Calculated properties

silver indium selenide (R-3m, No. 166) by HSE06 -> N(E) within ~0.4 eV of E_F 0.149 states/eV per atom
KMnSb(100) (P4/nmm, No. 129), t_film = 9.1 Å by PBEsol (remark: not the ground state) -> net magnetic moment μ 1.26 μ_B/atom
YWAs3 (P2_1/m, No. 11) by r2SCAN -> formation energy per atom -0.29 eV per atom
IrRhIn2 (P4/mmm, No. 123), Ni_Rh defect, sublattice concentration 1/8 by r2SCAN -> N(E) within ~0.4 eV of E_F 0.424 states/eV per atom